Calculated properties

Within r²SCAN+rVV10//rev-vdW-DF2, the decomposition of chemisorbed or physisorbed CH₃CHCHC to surface-bound CH₃CCHC and H on Ni/Si-terminated NiSi(111) (remark: not checked against measurements) is found to have a reaction energy (each species adsorbed separately) of -0.54 eV.
Within RPBE//r²SCAN+rVV10, the reaction Si (adatom) + Al (top layer) → Si (top layer) + Al (adatom) (an adatom's exchange into the top layer) on clean AlN (11-20) facet (1.07 nm² surface cell) (remark: not checked against measurements) is found to have a reaction energy of -0.36 eV.
Within HSE06-D3(BJ)//r²SCAN+rVV10, the reaction O-Hf(OMe)3* → O-HfH(OMe)2* + H2C=O (β-hydride elimination; following O-H* + Hf(OMe)4 → O-Hf(OMe)3* + MeOH; the grafted Hf is bonded to one O and one OH of the surface) on SiO₂(101) surface (α-cristobalite) bearing 4.9 OH/nm² as single silanols (1.63 nm² surface cell) (remark: not checked against measurements) is found to have a reaction energy (to the separated products) of 3.07 eV, a reaction energy (to the adsorbed products, before desorption) of 2.43 eV and a desorption energy of the gaseous product of 0.63 eV.
the reaction MoCp2* → Mo(cyclo[CCHCHCHCH])(Cp)* + H* on Mo(111) was studied in r²SCAN+rVV10//rev-vdW-DF2 (remark: this method puts whole depositions too far uphill), where its reaction energy (each species adsorbed separately) equals -0.24 eV.
the decomposition of chemisorbed or physisorbed CoCl₂ to surface-bound CoCl and Cl on Co/Si-terminated CoSi₂(110) was studied in optB88-vdW//rev-vdW-DF2 (remark: this method puts whole depositions too far uphill), where its reaction energy (each species adsorbed separately) equals -0.68 eV.
Within rev-vdW-DF2, the reaction Al(N(CH3)3)* → Al* + N(CH3)3* on Al/Ni-terminated NiAl(110) (remark: this method puts whole depositions too far uphill) is found to have a reaction energy (each species adsorbed separately) of 0.37 eV.
Within ωB97M-V//r²SCAN+rVV10, the reaction O-[C3H9Si]* + Hf(MeCp)2Me(OMe) → O-Hf(MeCp)2(OMe)* + [C3H9Si]Me (Hf(MeCp)2Me(OMe) = methoxo(methyl)bis(methylcyclopentadienyl)hafnium) at a full inhibitor layer of (dimethylamino)trimethylsilane (bound by SiMe3(NMe2) + H* → SiC3H9* + C2H7N; 2.5 per nm²) on non-crystalline HfO₂ with 6.7 surface OH groups per square nanometer (1.19 nm² supercell) (remark: not checked against measurements; one patch of a glass that a learned potential made) is found to have a reaction energy (from the separated reactants to the adsorbed products) of -0.67 eV and a reaction energy (from the separated reactants to the separated products) of -0.47 eV.
The reaction C2H3O2* + H2O → AcOH + OH* at a full inhibitor layer of acetic acid (bound by AcOH → C2H3O2* + ½ H2; 7.4 per nm²) on bare W(110) (1.48 nm² cell) was studied in r²SCAN+rVV10 (remark: this method missed its lab check on layers' densities and losses), where its reaction energy (from the separated reactants to the adsorbed products) equals 0.84 eV, its reaction energy (from the separated reactants to the separated products) equals 1.15 eV, its reaction energy (from the separated reactants to the separated products, with the surface annealed) equals 0.74 eV and its desorption energy of the gaseous product equals 0.31 eV.
the decomposition of chemisorbed or physisorbed Al(CH₃)₂ClF to surface-bound Al(CH₃)₂Cl and F on Al/Ir-terminated IrAl(110) was studied in optB88-vdW//rev-vdW-DF2 (remark: this method puts whole depositions too far uphill), where its reaction energy (each species adsorbed separately) equals 0.20 eV.
Within RPBE//rev-vdW-DF2, the surface reaction Al(CH₃)₂* + TaBr₅* ⟶ Al(CH₃)₂Br* + TaBr₄* on the Al-terminated Al₃Ta(110) slab (remark: this method puts whole depositions too far uphill) is found to have a reaction energy (each species adsorbed separately) of -1.42 eV.
*CH₂CHCCH₂ → *CH₂CCHCH + *H over Ru(10-15) was studied in optB88-vdW//rev-vdW-DF2 (remark: not checked against measurements), where its reaction energy (each species adsorbed separately) equals -0.35 eV.
the reaction Ti(N(CH3)2)2* → Ti(CH3NCH2)(N(CH3)2)* + H* on Si/Ti-terminated C54-TiSi2(131) (axes a < b < c) was studied in optB88-vdW//rev-vdW-DF2 (remark: this method puts whole depositions too far uphill), where its reaction energy (each species adsorbed separately) equals 0.17 eV.
Within optB88-vdW//rev-vdW-DF2, the reaction CHCCHO* + O* → CHCCO* + OH* on Cu(111) (remark: not checked against measurements) is found to have a reaction energy (each species adsorbed separately) of -0.17 eV.
the reaction Ir(C2H4)2(Cp)* + O* → Ir(C2H4)2* + cyclo[CH(O)CHCHCHCH]* on Ir(211) was studied in r²SCAN+rVV10//rev-vdW-DF2 (remark: this method puts whole depositions too far uphill), where its reaction energy (each species adsorbed separately) equals -1.27 eV.
the reaction CH3NCH2* → CH3NCH* + H* on Al/Rh-terminated RhAl(110) was studied in r²SCAN+rVV10//rev-vdW-DF2 (remark: not checked against measurements), where its reaction energy (each species adsorbed separately) equals -0.47 eV.
Within rev-vdW-DF2, *CH₂CO → *CH₂C + *O over Ni(111) (remark: not checked against measurements) is found to have a reaction energy (each species adsorbed separately) of -0.49 eV.
Within rev-vdW-DF2, cleavage of hydrogen from surface-bound AlH(CH₃)F, with Al(CH₃)F and H both staying adsorbed, on RuAl(100) terminated by aluminum (remark: this method puts whole depositions too far uphill) is found to have a reaction energy (each species adsorbed separately) of 0.82 eV.
the reaction Mo((CH3)3CN)2(N(CH3)2)2(NH)* → Mo((CH3)3CN)2(HN(CH3)2)(N(CH3)2)N* on Mo/N-terminated β-Mo2N(001) was studied in optB88-vdW//rev-vdW-DF2 (remark: this method puts whole depositions too far uphill), where its reaction energy (each species adsorbed separately) equals 0.11 eV.
The etch step (*Si)SiH3 + H(g) → *Si• + SiH4(g) (H• breaking the last Si-Si back bond; once the site has reacted with 2 H2) on (111) surface of silicon with one H atop every top-layer Si atom (1.15 nm² surface cell) was studied in rev-vdW-DF2//r²SCAN+rVV10 (remark: not checked against measurements), where its reaction energy (from the separated reactants to the separated products) equals -1.81 eV.
Within r²SCAN+rVV10//rev-vdW-DF2, the reaction Mo((CH3)3CN)* → Mo* + (CH3)3CN* on Mo/Si-terminated tetragonal MoSi2(110) (remark: this method puts whole depositions too far uphill) is found to have a reaction energy (each species adsorbed separately) of -0.20 eV.
the reaction NH3* → NH2* + H* on Si-terminated MnP-type RhSi(011) (axes b < a < c) was studied in r²SCAN+rVV10//rev-vdW-DF2 (remark: not checked against measurements), where its reaction energy (each species adsorbed separately) equals -0.06 eV.
The reaction [C6H6N]* + MoCl5 → Cl* + [C6H6N]MoCl4 at a full inhibitor layer of aniline (bound by aniline + OH* → C6H6N* + H2O; 2.7 per nm²) on non-crystalline TiO₂ with 4.1 surface OH groups per square nanometer (1.46 nm² supercell) was studied in rev-vdW-DF2//r²SCAN+rVV10 (remark: not checked against measurements; in the adsorbed product the ligand only bridges to the surface; one patch of a glass that a learned potential made), where its reaction energy (from the separated reactants to the adsorbed products) equals -1.31 eV.
Within optB88-vdW//r²SCAN+rVV10, the reaction Ru(tmm)(CO)3 → Ru(tmm)(CO)2* + CO (Ru(tmm)(CO)3 = tricarbonyl(trimethylenemethane)ruthenium) at a full inhibitor layer of benzenethiol (bound by PhSH + NH2* → C6H5S* + NH3; 3.4 per nm²), less one molecule per cell, on non-crystalline Si₃N₄ with 4.3 surface NH₂ and 4.3 surface NH per square nanometer (1.16 nm² supercell) (remark: not checked against measurements; its edge-sharing tetrahedra may be unusually reactive; one patch of a glass that a learned potential made; the slab has a lower form) is found to have a reaction energy (from the separated reactants to the adsorbed products) of 0.73 eV and a reaction energy (from the separated reactants to the separated products) of 0.94 eV.
Within r²SCAN+rVV10//rev-vdW-DF2, the reaction CHNH2* → CNH2* + H* on Al-terminated γ-TiAl(110) (remark: not checked against measurements; the slab's lower magnetic state isn't used) is found to have a reaction energy (each species adsorbed separately) of -0.71 eV.